DFT results

When ScIn2AlN4 [R3m] is calculated with HSE06 hybrid DFT, the theoretical largest E_g near the Fermi energy is 2.781 eV and the theoretical energy gap between occupied and unoccupied states is 2.781 eV.
We ran GW (G0W0@r2SCAN) on lead-site germanium in monoclinic PbTi3O7 [No. 11] (1 of 4 replaced) and found that its theoretical largest E_g near the Fermi energy is 3.284 eV and its theoretical energy gap between occupied and unoccupied states is 3.284 eV.
We ran HSE06 hybrid DFT on sulfur-site chlorine (site 3 of 3) in rhombohedral Zn5S3Te2 [No. 160] (1 of 12 replaced) and found that its theoretical largest E_g near the Fermi energy is 0.991 eV and its theoretical energy gap between occupied and unoccupied states is 0.000 eV.
When tetragonal Ba2Ca2PBiO [No. 107] is calculated with HSE06 hybrid DFT, the theoretical largest E_g near the Fermi energy is 0.909 eV and the theoretical energy gap between occupied and unoccupied states is 0.909 eV.
When orthorhombic BaCaO2 [No. 62] is calculated with PBE0, the theoretical largest E_g near the Fermi energy is 5.005 eV and the theoretical energy gap between occupied and unoccupied states is 5.005 eV.
We ran HSE06 hybrid DFT on Cl substituting for S in Pd2AgS3 [P-3m1] (1 in 18) and found that its theoretical largest E_g near the Fermi energy is 0.435 eV and its theoretical energy gap between occupied and unoccupied states is 0.000 eV.
When orthorhombic Mn2HfWO8 [No. 65] is calculated with B3LYP (remark: not the ground state), the theoretical largest E_g near the Fermi energy is 2.308 eV, the theoretical energy gap between occupied and unoccupied states is 2.308 eV and the maximum local spin moment is 3.720 μB.
We ran HSE12 on a neutral Se vacancy (site 7 of 9) in Ta2Se9 [P-1] (44-atom cell) and found that its theoretical largest E_g near the Fermi energy is 1.569 eV and its theoretical energy gap between occupied and unoccupied states is 1.569 eV.
We ran HSE06 hybrid DFT on monoclinic ZrGeO4 [No. 15] and found that its theoretical largest E_g near the Fermi energy is 5.849 eV and its theoretical energy gap between occupied and unoccupied states is 5.849 eV.
We ran r2SCAN meta-GGA on a neutral Sc vacancy (6-fold site) in YSc4CuS8 [R3m] (28-atom cell) and found that its theoretical largest E_g near the Fermi energy is 1.611 eV and its theoretical energy gap between occupied and unoccupied states is 0.000 eV.
We ran rev-vdW-DF2 on arsenic-site carbon in tetragonal GaAlAsSb [No. 115] (1 of 8 replaced) and found that its theoretical largest E_g near the Fermi energy is 0.239 eV and its theoretical energy gap between occupied and unoccupied states is 0.000 eV.
We ran HSE06 hybrid DFT on tetragonal Li2TlAlSe4 [No. 82] and found that its theoretical largest E_g near the Fermi energy is 2.408 eV and its theoretical energy gap between occupied and unoccupied states is 2.408 eV.
We ran r2SCAN meta-GGA on antimony-site arsenic (site 4 of 6) in orthorhombic In5Al3Sb8 [No. 38] (1 of 16 replaced) and found that its theoretical largest E_g near the Fermi energy is 0.619 eV and its theoretical energy gap between occupied and unoccupied states is 0.619 eV.
When a neutral cadmium-site vacancy (site 1 of 3) in monoclinic Cd3ZnTe4 [No. 6] (32-atom simulation cell) is calculated with CAM-B3LYP (remark: doubtful: differences from other cells or methods may come from unequal k-meshes, smearings or other settings), the theoretical largest E_g near the Fermi energy is 2.135 eV, the theoretical energy gap between occupied and unoccupied states is 2.135 eV, the M_tot per cell is 2 μB and the maximum local spin moment is 0.322 μB.
We ran DD-r2SCANH on orthorhombic CsCuZrSe3 [No. 63] and found that its theoretical largest E_g near the Fermi energy is 1.204 eV and its theoretical energy gap between occupied and unoccupied states is 1.204 eV.
We ran r2SCAN meta-GGA on zinc-site tantalum in B1 ZnO (1 of 27 replaced) and found that its theoretical largest E_g near the Fermi energy is 1.435 eV and its theoretical energy gap between occupied and unoccupied states is 0.000 eV. Measurements on undoped ZnO (phase not stated) find a band gap of 3.37 eV (direct, bulk, approximate).
When a neutral europium-site vacancy in rhombohedral Eu3B2O6 [No. 167] (44-atom simulation cell) is calculated with HSE06 hybrid DFT, the theoretical largest E_g near the Fermi energy is 2.390 eV, the M_tot per cell is 75 μB and the maximum local spin moment is 6.728 μB.
When tetragonal Rb3AlF6 [No. 87] is calculated with DFT-LDA, the theoretical largest E_g near the Fermi energy is 6.026 eV and the theoretical energy gap between occupied and unoccupied states is 6.026 eV.
We ran HSE06 hybrid DFT on Sb substituting for As in BaSr8As6 [R-3] (16.7% Sb) and found that its theoretical largest E_g near the Fermi energy is 1.069 eV and its theoretical energy gap between occupied and unoccupied states is 1.069 eV.
When a neutral lead-site vacancy (site 3 of 3) in monoclinic Pb5SnS6 [No. 12] (36-atom simulation cell) is calculated with HSE06 hybrid DFT, the theoretical largest E_g near the Fermi energy is 0.457 eV.
When monoclinic Ge5S2Se2Te [No. 8] is calculated with HSE12s, the theoretical largest E_g near the Fermi energy is 0.341 eV and the theoretical energy gap between occupied and unoccupied states is 0.341 eV.
When calcium-site palladium in K2NiF4-type Ca2SiO4 (1 of 10 replaced) is calculated with HSE06 hybrid DFT, the theoretical largest E_g near the Fermi energy is 3.009 eV, the theoretical energy gap between occupied and unoccupied states is 2.646 eV, the M_tot per cell is 2 μB and the maximum local spin moment is 1.380 μB.
We ran HSE06 hybrid DFT on magnesium-site silver (site 1 of 2) in monoclinic Mg2HgTe3 [No. 9] (doped with 8.33% silver) and found that its theoretical largest E_g near the Fermi energy is 1.779 eV and its theoretical energy gap between occupied and unoccupied states is 0.000 eV.
When antimony-site germanium in a sheet of Bi4Sb2SeTe8 (1 of 4 replaced) is calculated with DFT (PBEsol), the theoretical largest E_g near the Fermi energy is 0.610 eV and the theoretical energy gap between occupied and unoccupied states is 0.000 eV.